First-principles data

gas-phase dissociative ionization e⁻ + Ru(dmpd) → Ru⁺ + dmpd + 2 e⁻, dmpd: 2,4-dimethylpentadienyl by CCSD(T)//ωB97X-D3(BJ) (remark: not checked against measurements; a large triples correction; an atom's spin-orbit lowering may be too small) → reaction threshold energy from thermochemistry at 0 K 10.46 eV
junction of two bcc Mo(001) electrodes separated by O at 28.5 atoms per nm², bottom-to-top order, close-packed directions parallel by LDA + Landauer transport (remark: the same calculation in r2SCAN missed its lab check on sharp joins of pure metals; an idealized interface; its magnetic state is unsure; a lower structure may exist) → resistance–area product (RA) 6.88 fΩ m², electron reflection coefficient R (mean) 89.8 %, Landauer G/A 0.1305 ×10¹⁵ S/m²
amorphous In-Ga oxide (In:Ga = 1:5), Ga atom (bonded to 5 O; to 4 O without the defect; 3.30 Å from the defect) at an O vacancy holding one H (charge -1; as H on metal; the missing O was bonded to 3 Ga; nearest metals Ga at 1.8 Å, Ga at 1.9 Å, Ga at 2.2 Å, Ga at 3.3 Å and Ga at 3.9 Å) by HSE06 on r2SCAN geometries (remark: such values missed their lab check; a learned potential made the glass; metals trap two of the electrons, and in HSE06 such forms are almost never as stable as charge +1) → ⁷¹Ga quadrupole coupling C_Q (eQV_zz/h) -28.4 MHz
Si-doped monoclinic Hf₀.₅Zr₀.₅O₂ (P21/c) with 6.25% of cation sites doped and uncompensated O vacancies on 3.12% of O sites, relaxed lattice parameters and positions (zero stress), one Hf₁₅Zr₁₅Si₂O₆₂ SQS, no configurational averaging by r2SCAN+rVV10 → average Bader charge per Si atom 2.20 e, average Bader charge per Hf atom 2.71 e, average Bader charge per Zr atom 2.64 e, average Bader charge per O atom -1.37 e
N on O's site near the interface of amorphous HfO2 on amorphous InGaZn4O7, 0.5 Å into the amorphous InGaZn4O7 from interface 1 by HISS (remark: one site in one model; its depth differs with its charge; the same calculation in HSE06 missed its lab check) → (+2/+1) charge transition level above the VBM of amorphous InGaZn₄O₇ 2.23 eV
bulk wurtzite Al0.67Sc0.33N, ordered alloy with zigzag chains of the rarer cation, stress-free by PBEsol on r2SCAN+rVV10 geometries (remark: not checked against measurements) → optical permittivity normal to (0001) 5.7
CH3C(CH2)NH2 adsorbed on Al/Ni-terminated NiAl(110) by detailed balance with unit sticking on rev-vdW-DF2 (remark: this method missed its lab check on binding energies) → common logarithm of the desorption rate coefficient k_des in s⁻¹ at 200 °C 7.9, common logarithm of the desorption rate coefficient k_des in s⁻¹ at 300 °C 9.4, common logarithm of the desorption rate coefficient k_des in s⁻¹ at 400 °C 10.4
pair of neutral K and Pb atoms in vacuum, lowest-energy electronic solution found, vs. two non-interacting atoms by scalar-relativistic LDA (remark: not checked against measurements) → interaction energy ΔE_int at 0.7 Å 729.1 eV, interaction energy ΔE_int at 0.8 Å 444.6 eV, interaction energy ΔE_int at 0.9 Å 282.6 eV
clean Si(001)-2×1, reaction PH3(g) → PH2* + H* (dissociative adsorption; PH2 goes to the Si atom and H to the As atom) at the two atoms of one dimer (bare Si and bare As), 2.36 nm² cell by rev-vdW-DF2//r2SCAN+rVV10 (remark: r2SCAN+rVV10 missed its lab check on barriers; a higher saddle may lie on the way; the adsorbed state is at another site) → surface reaction barrier from the adsorbed reactant, E_act 1.19 eV
Be and Hf co-doped wurtzite AlN (16.7% and 16.7% of cation sites, respectively), relaxed lattice parameters and positions (zero stress), one Al₃₂Be₈Hf₈N₄₈ SQS, no configurational averaging by DFT (r2SCAN) → longitudinal acoustic velocity along c (open circuit) 7.98 km/s
perovskite SrHfO3 with 1 Y for Hf and 1 Ta for Hf in 8 formula units, lowest arrangement found, stress-free, space group P-1, pseudocubic axes a ≤ b ≤ c by DFT-PBEsol (remark: the same calculation in PBEsol on the r2SCAN+rVV10 structure missed its lab check) → high-frequency dielectric constant along a 4.44, optical dielectric constant along the b axis 4.46, optical permittivity ε∞ along c 4.47
amorphous multicomponent oxide with In, Ga and Zn cations in a mole ratio of 1:1:2, O atom (neighbours Zn at 2.06 Å (which has 5 O), In at 2.11 Å (4 O), In at 2.14 Å (5 O), Ga at 2.20 Å (5 O); 2.65 Å from the defect) at an O vacancy (charge +1; the missing O was bonded to 1 In, 1 Ga and 2 Zn; nearest metals Zn at 1.8 Å, In at 2.0 Å, Zn at 2.3 Å, Ga at 2.5 Å and Zn at 3.2 Å) by DFT (r2SCAN) (remark: a learned potential made the glass; it may ionize in a larger cell; this form is never the stable one in HSE06) → s contribution to the local spin moment in the PAW sphere 0.009 electrons, p-projected spin density integrated over the atomic PAW sphere 0.067 electrons
non-crystalline Nb₂O₅, one Ar atom, lowest-energy site in one cell, centered 2.72 Å from the nearest atom of the pristine glass, shortest contact Ar–O 2.87 Å by PBE0-D3(BJ) on r2SCAN+rVV10 geometries (remark: not checked against measurements; a learned potential made the glass) → solution energy E_sol (gas-phase reference, negative = bound) 0.19 eV
4H-SiC, Pd on the C site (Pd_C), 4H, hexagonal carbon site, +2 charge state, electron-phonon scattering neglected, isotropic average by PBEsol (partly with r2SCAN force constants) + T-matrix and Boltzmann transport (remark: the same calculation in r2SCAN missed its lab check on dopants that give free carriers; the defect's scattering is probably a little low; from a small supercell, whose images affect the defect strongly) → defect concentration for a 10% reduction in lattice thermal conductivity at 300 K 2.9e+18 cm⁻³, defect concentration for a 50% reduction in lattice thermal conductivity at 300 K 4.7e+19 cm⁻³
diamond cubic Si (space group Fd3̄m), Au-In pair (Au_Si–In_Si), net spin moment: 1 μB for charge +1, 2 μB for charge 0 by hybrid DFT (HSE06) (remark: the spin is unsure; such values missed their lab check) → Franck–Condon shift dFC in charge state +1, from the geometry of charge state 0 0.07 eV, SHR in charge state +1, from the geometry of charge state 0 4.7, effective phonon energy ħΩ in charge state +1, along the +1/0 configuration coordinate 14 meV, Franck–Condon shift dFC in charge state 0, from the geometry of charge state +1 0.08 eV, SHR in charge state 0, from the geometry of charge state +1 5.7, effective phonon energy ħΩ in charge state 0, along the +1/0 configuration coordinate 14 meV
gaseous AlMe2(OCH2CF3), name: dimethyl(2,2,2-trifluoroethoxo)aluminium by ωB97M-V//ωB97X-D3(BJ) → contribution of aluminum 3p atomic orbitals to the molecular orbital holding the excess electron in the relaxed anion 47 %, contribution of aluminum 3s atomic orbitals to the molecular orbital holding the excess electron in the relaxed anion 19 %, contribution of hydrogen 1s atomic orbitals to the molecular orbital holding the excess electron in the relaxed anion 6 %, contribution of carbon 2p atomic orbitals to the molecular orbital holding the excess electron in the relaxed anion 6 %, proportion of the additional electron's orbital in the relaxed negative ion not described by the free atoms' occupied shells 15 %, rms radius of the added electron's orbital at the anion equilibrium geometry 2.4 Å
the gas-phase reaction Ge(OtBu)4 + H2O → Ge(OH)(OtBu)3 + tBuOH by ωB97M-V//PBE0-D3(BJ) (remark: not checked against measurements; the barrier from the reactants' complex may be much higher) → one-step enthalpic barrier at 298 K, measured from the isolated reactants 82.5 kJ/mol, ΔG‡ (298 K, 1 bar), one step, relative to separated reactants 129 kJ/mol, ΔG‡ (500 K, 1 bar), one step, relative to separated reactants 161 kJ/mol, ΔG‡ (700 K, 1 bar), one step, relative to separated reactants 191 kJ/mol
complex formation step NH₂OH + [Fe(H₂O)₆]³⁺ ⇌ [Fe(NH₂OH)(H₂O)₅]³⁺ + H₂O in aqueous medium, ligand, in any protonation state: hydroxylamine by r2SCAN-D4/SMD//B3LYP-D4 with no outer waters (remark: the same calculation in ωB97M-V/SMD missed its lab check; the method's mean absolute error on like measurements is 8.8 log units) → common logarithm of the equilibrium binding constant at 25 °C 10.1
α-cristobalite SiO2(101) with 4.9 single silanols per nm², N atom (in C12H31MoN4; bonded to C and Mo) of the adsorbed product of the step O-H* + Mo(NtBu)2(NMe2)2 → O-Mo(NtBu)(NHtBu)(NMe2)2*, coverage 0.61 per nm² by r2SCAN+rVV10 (remark: the product may have lower forms) → bonded N–C distance 1.44 Å, bonded N–Mo distance 1.75 Å, height along the surface normal, measured from the adsorbate-free slab's topmost heavy atom 3.9 Å
zinc-blende AlP (space group F4̄3m), C on the P site (C_P), q = -1 by r2SCAN + T-matrix (remark: not checked against measurements; the defect's scattering is probably a little low; a weak resonance can come from the cell's size) → phonon-scattering resonance frequency f_res 6.6 THz
atomic O adsorbed on fluorinated α-Al2O3(0001), with 15.3 bridging F per nm², surface concentration 0.73E14 cm-2 by r2SCAN+rVV10 (remark: at best metastable, as a reacted form is lower in r2SCAN+rVV10) → closest nonbonded contact between adsorbate O and surface F 2.72 Å
CH3NCO adsorbed on Ru(10-11) by RPBE//rev-vdW-DF2 (remark: the same calculation in rev-vdW-DF2 missed its lab check) → adsorption energy E_ads (negative = bound) -1.04 eV, E_f (vs. CH₄(g), NH₃(g), H₂O(g), H₂(g)) 2.86 eV
unfunctionalized Cu₂O(111), ordered monolayer of the sulfonic acid C8H18O3S (R-SO3H → RSO3* + H*, R = octyl, H* on a surface anion) by rev-vdW-DF2 (remark: not checked against measurements; a non-stoichiometric surface may be more stable; a small difference, which magnifies errors; at one density or more, not every molecule is bonded to the surface; at one density or more, protons moved, so the layer isn't quite the equation's product; at one density or more, includes a rearrangement of the surface) → differential reaction energy per molecule from 3.23 to 4.84 molecules/nm² (negative = favorable) -1.2 eV
(Na, F) co-substituted perovskite SrTiO₃ (1 Na on Sr sites and 1 F on O sites per 4 formula units), zero-stress geometry with Cm symmetry, lowest-energy atomic arrangement found, axes chosen so that apc ≤ bpc ≤ cpc by PBEsol on r2SCAN+rVV10 geometries (remark: not checked against measurements) → mean Born effective charge Z*aa of F -1.15 e, mean F BEC along b -2.53 e, mean cc component of the Born effective charge tensor of F -1.20 e
Si2 Ta1 (space group P6₂22), Mg_Ta at the (0001) stacking fault, R = 1/6[21̄1̄0] by DFT (r2SCAN) (remark: not checked against measurements) → E_seg at the site nearest the fault plane, negative for binding 0.267 eV, ΔE_seg (most favorable site near the fault, negative = segregation favored) 0.093 eV, change in fault energy per 1% of sites, estimated for a dilute random solid solution 5.4 mJ/m²
one Sn atom on a free-standing pristine MoS₂ monolayer with the trigonal prismatic 1H structure by HSE06+rVV10 on r2SCAN+rVV10 geometries (remark: not checked against measurements; assumes that the spin changes freely) → through-plane migration barrier across the sheet from the landing site 5.64 eV
Ir (space group Fm3̄m), Cu substitutional (Cu_Ir) by RPBE + defect scattering theory → Δρ0/c in the dilute limit 3.60 μΩ cm per at.%
lanthanum- and gadolinium-doped Pca2_1 ZrO₂ with the two dopants on 3.12% and 3.12% of the cation sites respectively and 1.56% of the O sites vacant for charge compensation, all stresses relaxed to zero, one SQS model Zr₃₀LaGdO₆₃, homogeneous (not domain-wall) switching with polar and spacer layers swapped by DFT (r2SCAN) (remark: not checked against measurements) → ferroelectric switching energy barrier 36.6 meV per formula unit, ΔE between final and initial polarization states, E_final − E_initial, with dopants kept on their original sites 16.1 meV per formula unit, half the switched polarization along c 45.2 μC/cm2
Nb₂SnC MAX phase, J ⟂ [1̄21̄0] within the (101̄1) surface plane, single crystal, Fuchs-Sondheimer-type diffuse surfaces with p = 0 by r2SCAN + a Boltzmann size-effect model (remark: not checked against measurements; its bulk resistivity comes from a calculation that missed its lab check) → line resistivity at 295 K (5 nm CD, aspect ratio 1) 68.7 μΩ cm, line resistivity at 295 K (10 nm CD, aspect ratio 1) 48.7 μΩ cm, line resistivity at 295 K (20 nm CD, aspect ratio 1) 38.8 μΩ cm
amorphous multicomponent oxide with In, Ga and Zn cations in a mole ratio of 3:2:1, O atom (bonded to 1 In, 2 Ga and 1 Zn; to 1 In, 1 Ga and 1 Zn without the defect; 2.60 Å from the defect) at interstitial H (charge -1; as H on metal; nearest metals Ga at 1.6 Å, In at 2.5 Å, In at 2.7 Å, Ga at 3.2 Å and Ga at 3.3 Å) by DFT (r2SCAN) (remark: not checked against measurements; a learned potential made the glass; usually not the lowest form at this charge; includes a lasting rearrangement of the glass; without the cell's charged background, about 0.2 eV higher per unit of positive charge; with the core hole its sign may differ) → initial-state contribution to the O 1s binding energy shift from the average over O atoms in the defect-free film -0.15 eV, initial-state contribution to the O 1s binding energy shift, referenced to the same atom with no defect present 0.34 eV
low-density a-InGaZnO₄ model with ρ = 4.75 g·cm⁻³, Ga atom (bonded to 4 O at 1.83 to 1.88 Å), no defects, quench #5 by LAK on r2SCAN geometries (remark: such values missed their lab check; a learned potential made the glass) → ⁷¹Ga quadrupole coupling C_Q (eQV_zz/h) -20.3 MHz
amorphous In-Ga-Zn oxide (In:Ga:Zn = 1:2:1), O atom (bonded to 1 In and 2 Ga; 2.79 Å from the defect) at interstitial H (charge -1; as a hydroxyl; nearest metals Ga at 2.3 Å, In at 2.5 Å, Ga at 2.6 Å, In at 2.8 Å and Ga at 2.9 Å) by DFT (r2SCAN) (remark: not checked against measurements; a learned potential made the glass; it may ionize in a larger cell; metals trap two of the electrons, and in HSE06 such forms are almost never as stable as charge +1; includes a lasting rearrangement of the glass; without the cell's charged background, about 0.2 eV higher per unit of positive charge; with the core hole its sign may differ) → initial-state contribution to the O 1s binding energy shift from the average over O atoms in the defect-free film 0.26 eV, initial-state contribution to the O 1s binding energy shift, referenced to the same atom with no defect present -0.19 eV